First-principles data

When La2Lu2N3F3 (Pm) (-1% biaxial strain in the (001) plane) is calculated with MACE-MPA-0 (machine-learned potential), the strain energy Es is 1.394 meV per atom and the average in-plane stress (σxx + σyy)/2 (tensile > 0) is -1.411 GPa. We ran GFN1-xTB (tight binding) on rutile TiO2 (P42/mnm) (+1% biaxial strain in the (001) plane, other dimensions held) and found that its strain energy Es is 1.651 meV per atom and its average in-plane stress (σxx + σyy)/2 (tensile > 0) is 2.806 GPa. When Ga6P5As (P3m1) (+6.75% shear strain between [0001] and [1-100]) is calculated with GFN1-xTB (tight binding), the strain energy Es is 9.910 meV per atom and the stress in shear is 2.064 GPa. We ran PET-MAD-S 1.6+D3(BJ) (machine-learned potential) on trigonal PtSn2Se6 (P-3m1, #164) (uniaxially strained by +2.4% along [11-20]) and found that its strain energy Es is 4.245 meV per atom and its uniaxial stress (tension positive) is 2.295 GPa. We ran PBE on orthorhombic Bi2TiS6 (Fdd2, #43) ((001) in-plane biaxial strain of -1.5%) and found that its strain energy Es is 0.718 meV per atom and its average in-plane stress (σxx + σyy)/2 (tensile > 0) is -0.219 GPa. We ran GFN1-xTB (tight binding) on monoclinic Si5GeN8 (Pm, #6) (uniaxially strained by -1.5% along [100]) and found that its strain energy Es is 1.602 meV per atom and its uniaxial stress (tension positive) is -2.920 GPa. We ran PBEsol on tetragonal ZnCdC4N4S4 (I-4, #82) ((001) in-plane biaxial strain of -2.4%) and found that its strain energy Es is 1.293 meV per atom and its average in-plane stress (σxx + σyy)/2 (tensile > 0) is -0.420 GPa. When orthorhombic ReMo2TaS8 (Pmm2, #25) (ε_biax = -1.5% in the (010) plane, all other strains zero) is calculated with rev-vdW-DF2, the strain energy Es is 7.594 meV per atom and the average in-plane stress (σxx + σyy)/2 (tensile > 0) is -4.404 GPa. We ran PET-OMat-S+D3(BJ) (machine-learned potential) on orthorhombic Ta2O5 (tantalum pentoxide) (Cmmm, #65) (ε_biax = +1% in the (001) plane, all other strains zero) and found that its strain energy Es is 4.890 meV per atom and its average in-plane stress (σxx + σyy)/2 (tensile > 0) is 5.445 GPa. We ran PET-MAD-S 1.6 (machine-learned potential) on monoclinic IrTe2 (iridium ditelluride) (C2/m, #12) ((001) in-plane biaxial strain of -1%) and found that its strain energy Es is 2.397 meV per atom and its average in-plane stress (σxx + σyy)/2 (tensile > 0) is -1.607 GPa. We ran PBEsol on orthorhombic Ti2CaBaO6 (Imm2, #44) ((001) in-plane biaxial strain of -2%) and found that its strain energy Es is 11.63 meV per atom and its average in-plane stress (σxx + σyy)/2 (tensile > 0) is -7.532 GPa. When monoclinic SiGe (Cm, #8) ((010) in-plane biaxial strain of -2%) is calculated with Tersoff (force field), the strain energy Es is 10.44 meV per atom and the average in-plane stress (σxx + σyy)/2 (tensile > 0) is -4.058 GPa. When monoclinic AgAl (C2/m, #12) (ε_biax = +1% in the (100) plane, all other strains zero) is calculated with EAM (force field), the strain energy Es is 2.359 meV per atom and the average in-plane stress (σxx + σyy)/2 (tensile > 0) is 2.147 GPa. We ran MACE-MPA-0 (machine-learned potential) on rhombohedral LaKTe2 (R-3m, #166) (uniaxially strained by +1% along [1-100]) and found that its strain energy Es is 0.556 meV per atom and its uniaxial stress (tension positive) is 0.451 GPa. When monoclinic NbScSr4O8 (C2/m, #12) (uniaxially strained by +1% along [010]) is calculated with PBE, the strain energy Es is 0.885 meV per atom and the uniaxial stress (tension positive) is 1.964 GPa. When Mn2Fe2Co (Cm) (+3.6% biaxial strain in the (001) plane) is calculated with SevenNet-l3i5 (machine-learned potential), the strain energy Es is 8.363 meV per atom and the average in-plane stress (σxx + σyy)/2 (tensile > 0) is 1.730 GPa. When trigonal GaAl2P2As (P3m1, #156) (uniaxially strained by -1% along [11-20]) is calculated with MACE-MPA-0+D3(BJ) (machine-learned potential), the strain energy Es is 0.755 meV per atom and the uniaxial stress (tension positive) is -1.161 GPa. We ran PET-OMAD-S (machine-learned potential) on orthorhombic InGaPSb (Pmm2, #25) ((001) in-plane biaxial strain of +2%) and found that its strain energy Es is 4.714 meV per atom and its average in-plane stress (σxx + σyy)/2 (tensile > 0) is 1.378 GPa. We ran SevenNet-l3i5 (machine-learned potential) on paraelectric lithium tantalate (uniaxially strained by -2.25% along [1-100]) and found that its strain energy Es is 3.814 meV per atom and its uniaxial stress (tension positive) is -4.930 GPa. We ran HSE06 on cristobalite-like germanium diselenide (I-42d, #122) (uniaxially strained by -0.8% along [100]) (remark: doubtful: it includes the strain energy of another functional's geometry) and found that its strain energy Es is 0.967 meV per atom. When trigonal Ti2ZrN3 (P-3m1, #164) ((0001) in-plane biaxial strain of +3%) is calculated with PET-MAD-S 1.6 (machine-learned potential), the strain energy Es is 21.93 meV per atom and the average in-plane stress (σxx + σyy)/2 (tensile > 0) is 11.19 GPa. We ran PBE+D3(BJ) on rhombohedral GaInPAs (R3m, #160) ((0001) in-plane biaxial strain of +2.4%) and found that its strain energy Es is 11.10 meV per atom and its average in-plane stress (σxx + σyy)/2 (tensile > 0) is 2.825 GPa. We ran LDA on SnPbSeTe (P4/mmm) (+3% uniaxial strain along [001]) and found that its strain energy Es is 10.42 meV per atom and its uniaxial stress (tension positive) is 3.627 GPa. When TaNbN (Cm) (+3% biaxial strain in the (001) plane) is calculated with PET-OMAD-S (machine-learned potential), the strain energy Es is 24.50 meV per atom and the average in-plane stress (σxx + σyy)/2 (tensile > 0) is 9.796 GPa.